Computed values

Q: What does G0W0@ωB97X-D3(BJ)//ωB97X-D3(BJ) give for gaseous RuO(OH)2 (name: dihydroxooxoruthenium) (remark: not checked against measurements; a ground state's spin is unsure)?
A: The EB of occupied level 1 (numbered from the HOMO, degenerate levels grouped) is 9.7 eV, the EB of occupied level 2 (numbered from the HOMO, degenerate levels grouped) is 10.2 eV, the EB of occupied level 3 (numbered from the HOMO, degenerate levels grouped) is 10.5 eV, the EB of occupied level 4 (numbered from the HOMO, degenerate levels grouped) is 11.7 eV, the EB of occupied level 5 (numbered from the HOMO, degenerate levels grouped) is 12.1 eV and the EB of occupied level 6 (numbered from the HOMO, degenerate levels grouped) is 12.4 eV.

Q: What does G0W0@ωB97X-D3(BJ)//ωB97X-D3(BJ) give for gaseous SnH2Cl (name: chlorodihydridotin) (remark: not checked against measurements)?
A: The EB of occupied level 1 (numbered from the HOMO, degenerate levels grouped) is 9.0 eV, the EB of occupied level 2 (numbered from the HOMO, degenerate levels grouped) is 11.3 eV, the EB of occupied level 3 (numbered from the HOMO, degenerate levels grouped) is 11.7 eV, the EB of occupied level 4 (numbered from the HOMO, degenerate levels grouped) is 11.9 eV, the EB of occupied level 5 (numbered from the HOMO, degenerate levels grouped) is 12.5 eV and the EB of occupied level 6 (numbered from the HOMO, degenerate levels grouped) is 12.6 eV.

Q: What does G0W0@ωB97X-D3(BJ)//ωB97X-D3(BJ) give for gaseous Zn(SiCl3)Cl (name: chloro(trichlorosilyl)zinc)?
A: The EB of occupied level 1 (numbered from the HOMO, degenerate levels grouped) is 10.7 eV.

Task: estimate the G0W0@ωB97X-D3(BJ)//ωB97X-D3(BJ) result for gaseous Y(SMe)3 (name: tris(methanethiolato)yttrium) (remark: not checked against measurements).
Answer: EB of occupied level 1 (numbered from the HOMO, degenerate levels grouped) 8.9 eV, EB of occupied level 2 (numbered from the HOMO, degenerate levels grouped) 9.1 eV, EB of occupied level 3 (numbered from the HOMO, degenerate levels grouped) 9.5 eV, EB of occupied level 4 (numbered from the HOMO, degenerate levels grouped) 9.7 eV, EB of occupied level 5 (numbered from the HOMO, degenerate levels grouped) 12.4 eV and EB of occupied level 6 (numbered from the HOMO, degenerate levels grouped) 15.0 eV

Q: What does G0W0@ωB97X-D3(BJ)//ωB97X-D3(BJ) give for gaseous AlCl2(NEt2) (name: dichloro(diethylamido)aluminium)?
A: The EB of occupied level 1 (numbered from the HOMO, degenerate levels grouped) is 9.0 eV.

Task: estimate the G0W0@ωB97X-D3(BJ)//ωB97X-D3(BJ) result for gaseous ReO3Me (name: methyltrioxorhenium) (remark: not checked against measurements).
Answer: EB of occupied level 1 (numbered from the HOMO, degenerate levels grouped) 12.2 eV, EB of occupied level 2 (numbered from the HOMO, degenerate levels grouped) 12.3 eV, EB of occupied level 3 (numbered from the HOMO, degenerate levels grouped) 13.4 eV, EB of occupied level 4 (numbered from the HOMO, degenerate levels grouped) 14.4 eV, EB of occupied level 5 (numbered from the HOMO, degenerate levels grouped) 15.0 eV and EB of occupied level 6 (numbered from the HOMO, degenerate levels grouped) 15.8 eV

Task: estimate the G0W0@ωB97X-D3(BJ)//ωB97X-D3(BJ) result for gaseous SiFClI2 (name: chlorofluorodiiodosilane).
Answer: EB of occupied level 1 (numbered from the HOMO, degenerate levels grouped) 10.1 eV, EB of occupied level 2 (numbered from the HOMO, degenerate levels grouped) 10.4 eV, EB of occupied level 3 (numbered from the HOMO, degenerate levels grouped) 10.7 eV, EB of occupied level 4 (numbered from the HOMO, degenerate levels grouped) 11.0 eV, EB of occupied level 5 (numbered from the HOMO, degenerate levels grouped) 11.8 eV and EB of occupied level 6 (numbered from the HOMO, degenerate levels grouped) 12.9 eV

Q: What does G0W0@ωB97X-D3(BJ)//ωB97X-D3(BJ) give for gaseous LaI2 (name: lanthanum diiodide) (remark: not checked against measurements)?
A: The EB of occupied level 1 (numbered from the HOMO, degenerate levels grouped) is 6.0 eV, the EB of occupied level 2 (numbered from the HOMO, degenerate levels grouped) is 9.5 eV, the EB of occupied level 3 (numbered from the HOMO, degenerate levels grouped) is 9.7 eV, the EB of occupied level 4 (numbered from the HOMO, degenerate levels grouped) is 10.0 eV, the EB of occupied level 5 (numbered from the HOMO, degenerate levels grouped) is 10.3 eV and the EB of occupied level 6 (numbered from the HOMO, degenerate levels grouped) is 20.0 eV.

Q: What does G0W0@ωB97X-D3(BJ)//ωB97X-D3(BJ) give for gaseous Si(NMe2)2(OiPr) (name: bis(dimethylamido)(isopropoxo)silicon) (remark: not checked against measurements)?
A: The EB of occupied level 1 (numbered from the HOMO, degenerate levels grouped) is 7.1 eV, the EB of occupied level 2 (numbered from the HOMO, degenerate levels grouped) is 8.6 eV, the EB of occupied level 3 (numbered from the HOMO, degenerate levels grouped) is 9.2 eV, the EB of occupied level 4 (numbered from the HOMO, degenerate levels grouped) is 10.7 eV, the EB of occupied level 5 (numbered from the HOMO, degenerate levels grouped) is 11.1 eV and the EB of occupied level 6 (numbered from the HOMO, degenerate levels grouped) is 12.2 eV.

Q: What does G0W0@ωB97X-D3(BJ)//ωB97X-D3(BJ) give for gaseous Ru(acac)3 (name: tris(acetylacetonato)ruthenium) (remark: not checked against measurements)?
A: The EB of occupied level 1 (numbered from the HOMO, degenerate levels grouped) is 7.2 eV, the EB of occupied level 2 (numbered from the HOMO, degenerate levels grouped) is 7.2 eV, the EB of occupied level 3 (numbered from the HOMO, degenerate levels grouped) is 7.6 eV, the EB of occupied level 4 (numbered from the HOMO, degenerate levels grouped) is 7.6 eV, the EB of occupied level 5 (numbered from the HOMO, degenerate levels grouped) is 7.7 eV and the EB of occupied level 6 (numbered from the HOMO, degenerate levels grouped) is 8.4 eV.